Calculated properties

r²SCAN run on Ga2Te3 (space group Imm2) finished: Debye temperature Θ_D from the average sound velocity = 184.6 K; vs measured: Ga2Te3 (zinc-blende, F-43m): Debye temperature = 245 K (polycrystal, from elastic constants, sound velocities)
WC run on CsK2Au3Sb2 (space group R-3m) finished: Debye temperature Θ_D from the average sound velocity = 135.5 K
GGA-PBEsol run on monoclinic Ba2Ag2HfS5 (space group C2/m) finished: Debye temperature Θ_D from the average sound velocity = 258.9 K
GGA-PBEsol run on rhombohedral CdAlPS (space group R3m) finished: Debye temperature Θ_D from the average sound velocity = 337.4 K
r²SCAN run on Mg5Ir6Al (space group Immm) finished: Debye temperature Θ_D from the average sound velocity = 357.9 K
r²SCAN run on YTiNi (space group Pnma) finished: Debye temperature Θ_D from the average sound velocity = 253.3 K
GGA-PBEsol run on monoclinic SnSi5 (space group P2/c) finished: Debye temperature Θ_D from the average sound velocity = 470.4 K
r²SCAN run on monoclinic SrPbHgO2Cl2 (space group Cm), in the unit cell of BaPbHgO2Cl2 finished: Debye temperature Θ_D from the average sound velocity = 152.7 K